Simulation summary

crystal; space group; theory; result
Ta3Ga; Cmmm; LAK; volume 18.1 Å³/atom
Pb3BrI5; P3m1; rVV10; "density 5.905 g/cm³; mean distance to the nearest neighbour 3.236 Å; lattice constant a 4.585 Å; lattice constant c 20.64 Å; mean distance from the Pb site to its 6 nearest neighbours 3.247 Å"